With diffusion Monte Carlo on cohesion (with LDA's fixed nodes), we obtain for trigonal Cs₃C₂N₂Cl [P-3m1] a DMC cohesive energy of 4.43 eV/atom. Calculations on the (100) surface of tetragonal Au₂CrV₄Nb [P-4m2] with r²SCAN yield a surface energy γ of 2.20 J/m². Calculations on LiMnN [P4/nmm] with r²SCAN yield a net spin moment of 0.00 μB per atom. With r²SCAN, we obtain for B4CN4 [R-3c] a net spin moment of 0.00 μB per atom. With r²SCAN, we obtain for monoclinic CuBa₅C₂O₂ [P2/m] (remark: the magnetic order is undecided) a net spin moment of 0.00 μB per atom. Calculations on BaY2Te4 [Pnma] (gap: HSE06, wavelength: 589, thickness: 500) with an independent-particle absorption spectrum (r2SCAN, shifted to HSE06's gap) yield a calculated offset of the absorption edge above Eg of 0.72 eV, an optical constant n at 589 nm of 3.11 and a 589 nm birefringence of 0.140. With r²SCAN, we obtain for HfTa2Sn3 [F222] an average volume per atom of 21.0 Å³ per atom. Calculations on trigonal FeNbHf₂ [P-3m1] with r²SCAN yield a mass per unit volume of 11.52 g cm⁻³, an energy relative to the most stable decomposition products of 44 meV atom⁻¹, a cohesive energy of 6.01 eV/atom and an electronic DOS g(EF) of 0.74 per eV per atom. With r2SCAN+rVV10, we obtain for triclinic ThHgSe₄ [P-1] a mass per unit volume of 7.32 g cm⁻³ and a cohesive energy of 4.09 eV/atom. Calculations on Co2PdBi2 [I4/mmm] with r²SCAN yield a net spin moment of 0.69 μB per atom. Calculations on monoclinic AuCo₄Cu₅Ca₂Ge₄O₂₄ [P2/m] with r²SCAN yield a largest atomic magnetic moment of 0.64 Bohr magnetons, a magnetic polarization J of 0.06 T and a lowest energy among non-FM spin configurations, referenced to FM of 17 meV per magnetic atom. With r²SCAN, we obtain for In2WN2 [R-3m] a net spin moment of 0.00 μB per atom. Calculations on monoclinic PtSrSe₂ [C2/m] with r²SCAN yield a mass per unit volume of 6.76 g cm⁻³, an energy relative to the most stable decomposition products of 161 meV atom⁻¹ and a cohesive energy of 4.36 eV/atom. Calculations on triclinic Cr₃V₂Si [P-1] with r²SCAN yield a net spin moment of 0.00 μB per atom. With r²SCAN, we obtain for Cs5KAsI3 [P1] (no spin) a mass per unit volume of 2.97 g cm⁻³ and a cohesive energy of 2.26 eV/atom. Calculations on ZrWSe4 [P312] with r2SCAN+rVV10 yield a net spin moment of 0.00 μB per atom. Calculations on Ba2Sm2ZnMn2FeO10 [P-4m2] with r2SCANh yield an average volume per atom of 13.2 Å³ per atom. Calculations on orthorhombic VTa₂O₇ [Pnna] with r2SCAN+U+rVV10 (remark: the magnetic order is undecided) yield a largest atomic magnetic moment of 0.80 Bohr magnetons, a magnetic polarization J of 0.10 T and a lowest energy among non-FM spin configurations, referenced to FM of 0.0 meV per magnetic atom. Calculations on orthorhombic Co₂Ni₂LaCa₃N₄ [Cmm2] with PBEsol (remark: the magnetic order is undecided) yield a largest atomic magnetic moment of 0.30 Bohr magnetons, a magnetic polarization J of 0.00 T, a magnitude of the spin polarisation of the Fermi-level density of states of 0.00 % and a lowest energy among non-FM spin configurations, referenced to FM of -1 meV per magnetic atom. With r2SCAN+U, we obtain for monoclinic MnLa₂SrO₆ [P2₁/c] an average volume per atom of 13.7 Å³ per atom. Calculations on monoclinic Ni₂CuO₄ [C2/c] with r2SCAN+U yield an elastic shear modulus of 76 GPa and a Young's modulus of 196 GPa. Calculations on tetragonal Au₅RbFr₄ [I4/m] with r²SCAN (remark: with spin-orbit coupling) yield an energy relative to the most stable decomposition products of 88 meV atom⁻¹. Calculations on triclinic GeRuSiO₆ [P1] with r²SCAN yield a largest atomic magnetic moment of 1.05 Bohr magnetons, a magnetic polarization J of 0.01 T and a magnitude of the spin polarisation of the Fermi-level density of states of 15 %. Calculations on B3 aluminum phosphide with r²SCAN yield a B0 of 90 GPa. As measured, AlP (F-43m) has a bulk modulus of 95 GPa.